First-principles data

chalcopyrite BeSnP₂, Be vacancy defect, in the growth that favours it most | r²SCAN with HSE06 band edges (remark: further charges may be stable) | formation energy with the Fermi level at midgap: 2.24 eV
B4 zinc oxide, Sn–Mg defect pair (Sn_Zn–Mg_Zn) | DFT-HSE06 (remark: shallow levels aren't counted) | highest stable charge state: 2 e | most negative stable charge state: 1 e
zircon (ZrSiO₄), Zr self-interstitial | r²SCAN with HSE06 band edges | 0–0 transition energy for hole capture starting from charge state +2: 3.67 eV | lattice relaxation energy for hole capture by the +2 charge state: 0.78 eV | mean phonon energy E_ph for capture of a hole by the +2 charge state: 72 meV | Huang–Rhys factor (lower bound) for hole capture in the +2 charge state: 10.7 | classical barrier height E_b for nonradiative h⁺ capture at q = +2: 2.70 eV | peak photon energy emitted if hole capture by the +2 charge state is radiative: 2.90 eV
BaTi₀.₃₈₁Zr₀.₆₁₉O₃ (space group No. 221), random alloy | DFT-HSE06 | calculated band gap: 4.2 eV
silica (SiO₂) (space group No. 14), (001) surface, outermost layer O, subsurface SiO | DFT-r2SCAN | Δz of surface O (positive away from the slab center): -1.21 Å
K₂AgSb₃O₉ (space group No. 201), Sb-on-Ag antisite | r²SCAN with HSE06 band edges (remark: further charges may be stable) | photoluminescence linewidth at room temperature for recombination of a valence-band hole with the defect in charge state +1: 0.56 eV
Ba5B4O10F2 (space group C2/c), (10-1) surface, ending in Ba over O, from the bulk band edges | DFT-HSE06 | EA: -0.7 eV
ordered Sr₂.₅Ca₀.₅AlO₄F (space group No. 42), Al vacancy defect | r²SCAN with HSE06 band edges | (0/-) acceptor level above the valence band: 1.48 eV | (0/-) acceptor level below the conduction band: 4.51 eV | (-/2-) double acceptor level above the valence band: 1.94 eV | (-/2-) double acceptor level below the conduction band: 4.05 eV | (2-/3-) triple acceptor level above the valence band: 2.22 eV | (2-/3-) triple acceptor level below the conduction band: 3.77 eV
HgCdS2 (space group Pmn21), Hg vacancy | r²SCAN+rVV10 with HSE06 band edges (remark: further charges may be stable) | (4+/2+) transition level above the valence band: 0.09 eV | (4+/2+) transition level below the conduction band: 1.15 eV | (2+/0) transition level above the valence band: 0.52 eV | (2+/0) transition level below the conduction band: 0.72 eV | (0/2-) transition level above the valence band: 0.69 eV | (0/2-) transition level below the conduction band: 0.55 eV
CsNaTiO₃ (space group No. 63), Cs vacancy defect | r²SCAN with HSE06 band edges (remark: further charges may be stable) | (0/-) acceptor level above the valence band: 0.86 eV | (0/-) acceptor level below the conduction band: 4.30 eV
Si2ON2 (space group Cmc21), Na on Si's site | r²SCAN with HSE06 band edges | no-phonon line energy for electron trapping by the defect in charge state -2: 3.06 eV | lattice relaxation energy for electron capture by the -2 charge state: 0.98 eV | mean phonon energy E_ph for capture of an electron by the -2 charge state: 99 meV | HR factor S, lower limit (e⁻ capture, charge state -2): 9.9 | classical ΔE_b for nonradiative electron capture at charge -2: 1.11 eV | PL band maximum ħω_max for radiative capture of a CBM electron in charge state -2: 2.08 eV
(111) ReAl₆ surface (space group No. 63), outermost layer Al, subsurface Al and 2 Al | DFT-r2SCAN | mean tensile surface stress (τ_11 + τ_22)/2: 1.1 N/m
ScInS₂ (space group No. 166), Sn substituting for In | r²SCAN with HSE06 band edges | no-phonon line energy for electron trapping by the defect in charge state -2: 0.43 eV | lattice relaxation energy for electron capture by the -2 charge state: 0.32 eV | mean phonon energy E_ph for capture of an electron by the -2 charge state: 16 meV | HR factor S, lower limit (e⁻ capture, charge state -2): 20.0 | classical ΔE_b for nonradiative electron capture at charge -2: 0.01 eV
(110) Ca₄BiSbO surface (space group No. 107), outermost layer a half-occupied layer of Ca, subsurface Ca₂BiSbO | r²SCAN+rVV10 | mean tensile surface stress (τ_11 + τ_22)/2: 0.3 N/m
wolframite-type GaTaO4 (space group P2/c), interstitial Ga | r²SCAN with HSE06 band edges (remark: further charges may be stable) | photoluminescence linewidth at room temperature for recombination of a valence-band hole with the defect in charge state +2: 0.69 eV
vysotskite (palladium sulfide) (space group No. 84), N substituting for S | r²SCAN with HSE06 band edges | number of unpaired electrons per defect of charge 0: 1 | number of unpaired electrons per defect of charge -1: 0.00
wurtzite GaN (space group P63mc), Li on Ga's site next to interstitial F | DFT-HSE06 (remark: Li_Ga–F_i can rearrange into a lower defect; F_i can rearrange into a lower defect) | binding energy E_b ((Li_Ga–Fᵢ)′ formed from Li_Ga′ + Fᵢ×, > 0 is attractive): 2.14 eV | binding energy E_b ((Li_Ga–Fᵢ)′′ formed from Li_Ga′ + Fᵢ′, > 0 is attractive): 0.65 eV | binding energy E_b ((Li_Ga–Fᵢ)′′′ formed from Li_Ga′′ + Fᵢ′, > 0 is attractive): -0.55 eV
lutetium stannate (Lu₂Sn₂O₇) (space group No. 227), Cl substituting for O, site 8a at 0.12 0.12 0.12 | r²SCAN with HSE06 band edges (remark: further charges may be stable) | (+/-) transition level above the valence band: 4.19 eV | (+/-) transition level below the conduction band: 0.22 eV
CaTiTeO6 (space group P312), (11-20) surface, ending in 2 O over O | DFT-r2SCAN | calculated electronic band gap of the surface: 2.70 eV
actinium chloride (AcCl₃) (space group No. 176), Cl vacancy defect | DD-RSH-CAM | (+/0) donor level above the valence band: 5.92 eV | (+/0) donor level below the conduction band: 2.03 eV | (0/-) acceptor level above the valence band: 6.83 eV | (0/-) acceptor level below the conduction band: 1.12 eV
berlinite (aluminum phosphate), O self-interstitial | r²SCAN with HSE06 band edges | number of unpaired electrons per defect of charge +1: 1 | number of unpaired electrons per defect of charge 0: 0.00 | number of unpaired electrons per defect of charge -1: 1 | number of unpaired electrons per defect of charge -2: 0.00
molybdenum disulfide (MoS₂), Li hopping between interstitial positions, bulk 2H, charge state +1 | RPA+ on HSE06's orbitals (remark: The program warned of gap_may_close; this method missed its lab check) | (0 0 1) in-plane migration barrier: 0.53 eV
HfRh (space group Pm-3m), (111) surface, ending in Hf over Rh | DFT-r2SCAN | E_vac − E_F: 2.8 eV
chromium(II) bromide (CrBr₂) (space group No. 12), (001) surface, outermost layer Br, subsurface Cr | r²SCAN+U+rVV10 | magnetic moment within the atomic spheres of the uppermost Cr atoms: 3.57 μ_B